First-principles data

Formula, System, Theory, Remark, Segregation energy ΔE_seg from a bulk Si substitutional site (negative if bound) [eV]
Au substituting for Si at the Σ13 (510)[001] symmetric tilt grain boundary in diamond-cubic Si, "substituting for Si 0.2 Å from the boundary plane, charge 0, one solute atom per 1.51 nm²", r²SCAN, not checked against measurements, -0.57